First-principles data

Formula & Space group & Method & Remark & Formation energy [eV/atom] \\
\hline
LaAu$_2$Sn$_2$ & I4/mmm & hybrid DFT (HSE06) & - & -0.64 \\
Y$_2$CN$_2$O$_2$ & P6$_3$/mmc & DFT-PBEsol & - & -2.29 \\
Mg$_2$YSbO$_6$ & R$\bar{3}$ & hybrid DFT (HSE06) & doubtful: it includes the strain energy of another functional's geometry & -2.64 \\
NaAlSnTe$_3$Se & P1 & DFT (LDA) & - & -0.47 \\
Cs$_3$F$_2$Cl & P$\bar{3}$m1 & MS1 & - & -2.45 \\
HfRuAl2 & F-43m & RPA@r2SCAN & - & -0.49 \\
Mg$_6$AlSn & P4/mmm & hybrid DFT (HSE06) & - & -0.07 \\
RbKLiBi & P2$_1$/m & hybrid DFT (HSE06) & - & -0.49 \\
GaAl$_5$PAs$_5$ & P3m1 & vdW-DF2 & doubtful: it includes the strain energy of another functional's geometry & -0.61 \\
ScRhCuSi$_2$ & I$\bar{4}$m2 & BEEF-vdW & - & -0.68 \\
InGa$_2$P$_2$As & P1 & PET-OMAD-S+D3(BJ) (machine-learned potential) & - & -0.26 \\
Ba$_2$AgAs & R$\bar{3}$m & hybrid DFT (HSE06) & - & -0.81 \\
C3Si7 & I-4m2 & hybrid DFT (HSE06) & - & 0.84 \\
Pd$_4$Ag$_4$AlGa & Cmmm & DFT (r2SCAN) & - & -0.43 \\
YCd$_2$NbO$_6$ & R3 & DFT (LDA) & - & -2.56 \\
Hg3Sb2AsP3 & Cm & optB88-vdW & doubtful: it includes the strain energy of another functional's geometry & 0.08 \\